Compound & Case & Functional & Remark & Initial-state O 1s core-level binding energy shift relative to the O average in the defect-free film [eV] & Initial-state chemical shift of the O 1s XPS binding energy from the same atom's defect-free value [eV] \\
\hline
InGaZnO$_4$ (amorphous, low density, 5.24 g/cm³) & O atom (bonded to 1 In and 2 Ga; 3.66 Å from the defect) at interstitial H (charge -1; as a hydroxyl; nearest metals Zn at 2.4 Å, In at 2.7 Å, Zn at 2.8 Å, In at 2.9 Å and In at 2.9 Å) & r2SCAN & not checked against measurements; a learned potential made the glass; it may ionize in a larger cell; metals trap two of the electrons, and in HSE06 such forms are almost never as stable as charge +1; without the cell's charged background, about 0.2 eV higher per unit of positive charge; with the core hole its sign may differ & 0.62 & -0.05 \\